| crystal | space group | functional | crystallographic density Dx [g/cm3] | energy relative to the most stable decomposition products [meV atom⁻¹] | cohesive energy [eV/atom] |
|---|---|---|---|---|---|
| BiMg3O5 | P-1 | r²SCAN+rVV10 | 5.95 | 61 | 4.82 |